formula & system & theory & remark & result \\
\hline
OH-terminated amorphous Al2O3 (7.2 OH nm⁻²) & reaction [CHO2]* + MoCl5 → Cl* + [CHO2]MoCl4* at a full inhibitor layer of HCOOH (bound by HCOOH + OH* → CHO2* + H2O; 4.5 per nm²), less one molecule per cell,, lateral cell area: 1.11 nm² & r²SCAN+rVV10 & not checked against measurements; one patch of a glass that a learned potential made; the slab has a lower form & transition-state energy (relative to the separated reactants) 0.01 eV; activation barrier (from the adsorbed state) 1.51 eV \\
amorphous Si3N4 with 4.3 NH2 and 4.3 NH per nm² & reaction [C4H10O3Si]H* + RuO4 → [C4H10O3Si]ORuO2(OH)* at a full inhibitor layer of butyltrihydroxysilane (bound by Si(nBu)(OH)3 + NH2* → SiC4H11O3* + NH3; 3.4 per nm²), less one molecule per cell,, 1.16 nm² cell & HSE06-D3(BJ)//r²SCAN+rVV10 & not checked against measurements; its edge-sharing tetrahedra may be unusually reactive; one patch of a glass that a learned potential made; the reference layer relaxed to a lower form; the slab has a lower form & transition-state energy (relative to the separated reactants) 0.45 eV; activation barrier (from the adsorbed state) 1.27 eV; reaction energy (from the separated reactants to the adsorbed products) -1.82 eV \\